Calculated properties

Calculations on tetragonal AlCu₂Ni [I-4m2] with r2SCAN yield a cell parameter a of 3.647 Å and a lattice parameter c of 6.999 Å. With PBEsol, we obtain for the (001) surface of Ti3MoIr [Cmcm] (8.8 Å film) an electronic density of states near the Fermi level (within about 0.2 eV) of 0.883 states/eV per atom. With PBEsol, we obtain for trigonal HfNbCSn (11-20) [P-3m1] (8.2 Å film) an E_surf of 2.3 J m-2. Calculations on neutral antisite Se on the Cd sublattice in orthorhombic CdPb₂Se₂Te [Immm] (30-atom cell, from the pure elements) with SG4 (remark: doubtful: it includes the strain energy of another functional's geometry) yield an E_form of 1.5 eV. With rev-vdW-DF2, we obtain for tetragonal AlGaAu₂Ca (1 0 0) [P4/nmm] (4.3 Å film) a workfunction of 4.0 eV. With LDA, we obtain for tetragonal ZnAuPt₂ [P4/mmm] a calculated energy band gap of 0.0 eV. Calculations on a slab model of the (110) surface of CdLi₂Sb (about 7 Å thick) with PBEsol yield an electronic density of states near the Fermi level (within about 0.2 eV) of 0.319 states/eV per atom. With PET-OMat-S (machine-learned potential), we obtain for Bi replacing Se in tetragonal Li₂KSbSe₄ [I-42m] (1 in 16) a substitutional energy of 1.2 eV. With PBEsol, we obtain for a neutral missing N atom (next to 2 Hf and 4 Ti) in orthorhombic Ti₃HfC₂N₂ [Pmmm] (32-atom cell, from the pure elements) an E_form of 2.9 eV. With LDA, we obtain for anti-CdI2-type tantalum hemicarbide an electronic density of states near the Fermi level (within about 0.4 eV) of 0.283 states/eV per atom. Calculations on rhombohedral Pd₄Ti₃ [R-3] with r2SCAN yield a cell parameter a of 11.82 Å and a lattice parameter c of 5.393 Å. With N12, we obtain for trigonal Al₃InPAs₃ (11-20) [P3m1] (10.1 Å film) an E_vac − E_CBM of 3.6 eV. With PBEsol, we obtain for tetragonal Al₃Rh₂Fe [P4/mmm] an electronic density of states near the Fermi level (within about 0.4 eV) of 0.555 states/eV per atom. With PBEsol, we obtain for a neutral missing B atom (site 1 of 2) in tetragonal Co₄ScMgB₄ [P4/mmm] (40-atom cell) (remark: doubtful: the average over energy may be far from the value at the Fermi level itself, and can even change the other way) an electronic density of states near the Fermi level (within about 0.4 eV) of 0.486 states/eV per atom. With r2SCAN+SOC, we obtain for monoclinic Ag₂CaBa₂S₄ (0 1 0) [C2/m] (6.1 Å film) (remark: doubtful: it includes the strain energy of another functional's geometry) an E_surf of 1.0 J m-2. With HSE06, we obtain for a neutral Bi interstitial in trigonal NaGeBiTe₃ [P3m1] (24-atom cell, from the pure elements) (remark: doubtful: it includes the strain energy of another functional's geometry) an E_form of 3.0 eV. With PET-MAD-S 1.6 (machine-learned potential), we obtain for Si replacing Sn in chalcopyrite zinc tin arsenide [I-42d] (1 in 8) a substitutional energy of 0.1 eV. With WC, we obtain for hexagonal Pd₂PtY₃Mg₃ [P-62m] (remark: doubtful: it includes the strain energy of another functional's geometry) a formation enthalpy of -0.8 eV per atom. With PET-OMAD-S (machine-learned potential), we obtain for cubic BaSiGe [P2₁3] a V/N of 26 Å^3/atom. Calculations on monoclinic Ti₂Te₃ [C2/m] with r2SCAN yield a minimum interatomic distance of 2.727 Å. Calculations on orthorhombic Sn₂Ir₂Ba [Fddd] with MS0 yield an electronic density of states near the Fermi level (within about 0.2 eV) of 0.572 states/eV per atom. Calculations on S replacing O in cubic IrKCs₂O₆ [Fm-3m] (1 in 24) with r2SCAN50 yield a calculated E_LUMO − E_HOMO of 2.542 eV. Calculations on tetragonal AlMo₄S₈ (0 0 1) [I-4m2] (4.8 Å film) with PBEsol yield a workfunction of 4.8 eV. With SevenNet-0 (machine-learned potential), we obtain for Zn replacing In in tetragonal InTi₂Hf [P4/mmm] (1 in 8) a substitutional energy of 0.3 eV.